Simulation summary

Task: estimate the r2SCAN+rVV10 result for boron in an interstitial position in tellurantimony (Sb₂Te₃).
Answer: distance from the B atom to its nearest neighbour, Te (charge +3) 2.28 Å, distance from the B atom to its nearest neighbour, Te (charge +1) 2.29 Å and distance from the B atom to its nearest neighbour, Te (charge -1) 2.14 Å

Task: estimate the DD-RSH-CAM result for boron replacing zinc in zinc-blende ZnTe.
Answer: distance from the B atom to its nearest neighbour, Te (charge +1) 2.32 Å, displacement of the B atom from the lattice site (charge +1) 0.02 Å, distance from the B atom to its nearest neighbour, Zn (charge -1) 2.06 Å and displacement of the B atom from the lattice site (charge -1) 1.30 Å

Task: estimate the DD-RSH-CAM result for B on As's site in alpha-As2Te3 (space group C2/m) (on the 4i site with 6 Te neighbours at a mean 2.88 Å) (remark: this charge state isn't settled).
Answer: distance from the B atom to its nearest neighbour, Te (charge 0) 2.24 Å and displacement of the B atom from the lattice site (charge 0) 1.10 Å

Task: estimate the r2SCAN+rVV10 result for boron in an interstitial position in rhombohedral Bi₂Te₃ (space group No. 166).
Answer: distance from the B atom to its nearest neighbour, Te (charge +3) 2.29 Å and distance from the B atom to its nearest neighbour, Te (charge +1) 2.30 Å